Calculated properties

Task: estimate the RPBE ΔSCF on r2SCAN+rVV10 geometries result for a C atom (bonded to 3 H and Si; one of 3 alike) of intact adsorbed SiMe3(OMe) on bare Mo(110) (coverage 0.89 per nm²) (remark: its lab check passed, but had no case like this; the hole is probably overscreened in this small cell; a charge-transfer final state, so the main line may lie higher).
Answer: C 1s core-electron binding energy (CEBE) from E_F on a scale anchored to one measured line 285.35 eV

Task: estimate the r2SCAN+rVV10 with HSE06 band edges result for interstitial Al in h-BN (P63/mmc) (remark: a lower state may be missing; an unsure finite-size correction; such peaks were too low in GaN).
Answer: peak photon energy emitted if electron capture by the +3 charge state is radiative 2.53 eV

Task: estimate the ωB97M-V/SMD//B3LYP-D4 result for the intermediate in the aqueous cleavage of the Si-N bond of Si(OH)3-NHSiH3 (a cluster model of silicon nitride) by water (3 further explicit waters, in pure water, associative path; at this point: adduct).
Answer: bond order (Wiberg) of the Si–N linkage to the departing fragment 0.35, IAO charge on the central Si atom 1.86 e and IAO atomic charge on the departing N atom -0.94 e

Task: estimate the rev-vdW-DF2 result for C adatom on Co(0001) (remark: this method missed its lab check).
Answer: formation energy relative to CH₄(g) and H₂(g) 1.84 eV

Task: estimate the r2SCAN-D4/SMD//B3LYP-D4 result for Ga-O cleavage by aqueous acetic acid in a Ga(OH)₂(H₂O)-OGa(OH)₂(H₂O) cluster representing Ga₂O₃ (3 added explicit waters, c(etchant) = 1 mol/L, via initial addition of the new group to the metal) (remark: this method missed its lab check; the change with temperature is unreliable; the metal has fewer neighbors than in many solids, so may react far more easily than its film; the metal may hold too few waters; ωB97M-V's barriers on metals are below measured ones; forms with a further bridge, which can be much lower, were left out).
Answer: decadic logarithm of the Eyring–Polanyi rate per bond in s⁻¹ at 80 °C with etchant at 1 mol dm⁻³ 6.6

Task: estimate the HSE06 on r2SCAN geometries result for an O atom (bonded to 3 Ga at 1.78 to 2.11 Å) in amorphous gallium-zinc oxide (5:1 Ga:Zn) (undefected host, quenched structure no. 1) (remark: such values missed their lab check; a learned potential made the glass).
Answer: C_Q(¹⁷O) 5.40 MHz

Task: estimate the RPBE result for the (110) bcc Mo/(001) B20 PdAl stack (stack order bottom → top, 20:6 coincidence-lattice match, strained by at most 0.9%, twist angle 5° between consecutive crystals' close-packed rows) (remark: the same calculation in r2SCAN missed its lab check; an idealized interface).
Answer: W_ad (PdAl on Mo) 2.37 J m⁻²

Q: What does LAK on r2SCAN geometries give for an O atom (bonded to 3 In and 1 Ga; 3.76 Å from the defect) at interstitial H (charge -1; as a hydroxyl; nearest metals Ga at 2.5 Å, In at 2.6 Å, In at 2.8 Å, In at 2.9 Å and In at 3.0 Å) in amorphous In-Ga oxide (In:Ga = 1:1) (remark: such values missed their lab check; a learned potential made the glass; metals trap two of the electrons, and in HSE06 such forms are almost never as stable as charge +1; includes a lasting rearrangement of the glass)?
A: The C_Q(¹⁷O) is -1.86 MHz.

Task: estimate the r2SCAN+rVV10 result for the etch step *NbOF2 + *F → NbOF3(g) (the Nb is an adatom, and takes F from the terrace) on Nb(110) with 0.8 F/nm² on the terrace (surface area of 1.23 nm² per cell) (remark: its electronic state is in doubt).
Answer: ZPE correction to the reaction energy with products fully separated 0.00 eV

Task: estimate the transition-state theory on ωB97M-V//r2SCAN+rVV10 result for the reaction N-H* + Hf(NEtMe)4 → N-Hf(NEtMe)3* + HNEtMe (Hf(NEtMe)4 = tetrakis(ethylmethylamido)hafnium) on AlN(0001) with three NH₂ and one NH₃ per four surface Al atoms (A = 1.00 nm², P = 10 Pa) (remark: r2SCAN+rVV10 missed its lab check on sticking probabilities; crowded by its periodic images; the polar slab has an unscreened field).
Answer: log₁₀ of the net reaction rate per surface site (s⁻¹) at 150 °C, side reactions ignored -3.9, log₁₀ of the net reaction rate per surface site (s⁻¹) at 250 °C, side reactions ignored -4.1, log₁₀ of the net reaction rate per surface site (s⁻¹) at 350 °C, side reactions ignored -4.2 and log₁₀ of the net reaction rate per surface site (s⁻¹) at 450 °C, side reactions ignored -4.3

Task: estimate the RPBE ΔSCF on r2SCAN+rVV10 geometries result for a Br atom (in Br4Hf; bonded to Hf, and to 3 W of the surface; one of 2 alike) of reacted HfBr4 (split into Br2Hf (on W) and 2 × Br (on W)) on uncovered (110) face of tungsten (adsorbate coverage of 0.88 per nm²) (remark: its lab check passed, but had no case like this; other products may be lower).
Answer: Br 3d5/2 core-electron binding energy (CEBE) from E_F on a scale anchored to one measured line 70.02 eV

Task: estimate the rev-vdW-DF2 result for the reaction N2H4* → 2 NH2* on Ru(0001) precovered with 9.8 NH per nm² (1.02 nm² cell) (remark: this method missed its lab check on clean surfaces' barriers; the barrier may be too high, as the path starts above the reactants' lowest state; the layer rearranges into a higher form than its reference, and a lower one may exist; any barrier to entering the layer is left out).
Answer: E_a,app (from the gas-phase reactant) -0.21 eV

Task: estimate the rev-vdW-DF2 result for decomposition of adsorbed CH₃N(CH)CH to adsorbed CH₃NCH and adsorbed CH on the Ni(111) surface (remark: not checked against measurements).
Answer: reaction energy with each species adsorbed separately -0.52 eV

Task: estimate the DD-PBE0 on r2SCAN geometries result for an Ba atom inserted into amorphous SiO₂ (in charge state +2, mean value across supercells) (remark: not checked against measurements; a learned potential made the glass; a lower path may be missing).
Answer: migration energy barrier to a distance of 10 Å, referenced to the lowest site 1.36 eV

Task: estimate the PBE0-D3(BJ) result for the gas-phase reaction ScCp2(NCO) → ScCp2 + NCO.
Answer: d_reactant(Sc-N), leaving ligand 2.039 Å, summed Wiberg-Mayer bond order to the departing ligand 0.67, relaxed force constant of the dissociating bond 213 N/m, total Bader charge of the departing ligand in the reactant complex -0.77 e and D_e to unrelaxed fragments 516 kJ/mol

Q: What does transition-state theory on r2SCAN+rVV10 give for one CH4 molecule in amorphous hydrogenated silicon carbide (a-SiC:H) containing 42 at.% hydrogen (Si₄₀C₄₄H₆₀ model) (at one supercell's bottleneck, with a closest H–H contact of 1.73 Å and its centre 1.1 Å from the nearest atom of the empty host) (remark: not checked against measurements; the glass is a bond-switching model; uncertain by an order of magnitude or more; a real film may be far more permeable)?
A: The base-10 logarithm of the gas permeability of that cell in mol/(m·s·Pa) at 25 °C in the dilute limit is -64.1, the base-10 logarithm of the gas permeability of that cell in mol/(m·s·Pa) at 200 °C in the dilute limit is -46.2 and the base-10 logarithm of the gas permeability of that cell in mol/(m·s·Pa) at 400 °C in the dilute limit is -37.1.